First-principles data

Task: estimate the r2SCAN result for Ho3InNF in P4/mmm.
Answer: enthalpy of formation -1.66 eV/atom

Task: estimate the RPBE against the same mixture result for Co2TaAl in Fm-3m (compare: mixture).
Answer: RPBE formation energy with respect to the mixture of competing phases -79 meV/atom

Task: estimate the r2SCAN result for Cs2NaIrF6 in Fm-3m.
Answer: enthalpy of formation -2.54 eV/atom

Task: estimate the r2SCAN result for NbMoH2 in Pmna (treated as non-magnetic).
Answer: enthalpy of formation -0.05 eV/atom

Task: estimate the r2SCAN+rVV10 result for RbNaCdSe2 in Cccm.
Answer: cell volume per atom 29.4 A^3/atom

Task: estimate the r2SCAN result for Ba2Sr2Ru2O9 in P321.
Answer: enthalpy of formation -2.30 eV/atom

Task: estimate the r2SCAN+rVV10 result for AuSbTe in C2/c.
Answer: shear modulus G 25 GPa and Young's modulus E 62 GPa

Q: What does PBEsol+DMFT at 600 K, paramagnetic give for NaLiFe2O4 in Imma (double counting: following, kelvin: 600)?
A: The DMFT gap in the paramagnetic phase is 3.9 eV, the largest long-lived local moment along one axis in paramagnetic DMFT is 4.7 μ_B and the largest instantaneous local magnetic moment along one axis from DMFT is 4.76 μ_B.

Task: estimate the r2SCAN+U result for LiCuVF7 in C2.
Answer: cell volume per atom 11.2 A^3/atom

Q: What does r2SCAN+U give for iron(III) fluoride (FeF3) in I4/mcm?
A: The net spin moment is 0.00 Bohr magnetons per atom.

Q: What does PBEsol give for Ti5Sn2Si in I4/mcm?
A: The enthalpy of formation is -0.58 eV/atom.

Task: estimate the HSE06 result for BeF2 in I-4.
Answer: calculated band gap E_g 10.39 eV

Task: estimate the r2SCANh result for RbAcSn2O6 in P4/mmm.
Answer: calculated smallest direct band-gap energy E_g,dir 3.20 eV and ρ 7.81 g cm⁻³

Task: estimate the r2SCAN+rVV10 result for CsPt in P63/mmc.
Answer: enthalpy of formation -0.04 eV/atom

Q: What does PBE give for Tm3Co4Ni3B2 in C2/m (remark: 4f moments left out)?
A: The net spin moment is 0.00 Bohr magnetons per atom.

Task: estimate the PBE result for Ag2SrGeSe4 in I222.
Answer: ρ 5.42 g cm⁻³, formation energy with respect to competing phases -7 meV/atom, energy of cohesion 3.28 eV/atom and total density of states (TDOS) at E_F 0.01 per eV per atom